[r2SCAN+rVV10] a shorted capacitor of polar (Pca21) Hf0.5Zr0.5O2 (001) between W(110) electrodes, 8 cation planes thick, ordered alloy, bcc W strained to fit the film, abrupt single-domain model, polarization counted from cubic fluorite, with Y in place of all the outermost cations and 1/2 O removed for each outermost cation at its top interface, polarized toward the top interface, at the interface that the polarization points away from (remark: not checked against measurements): areal number density of film Hf to electrode W contacts = 15.1 per nm², closest Hf(film)···W(electrode) contact = 2.92 Å, mean interfacial bond length between film Hf and electrode W = 3.50 Å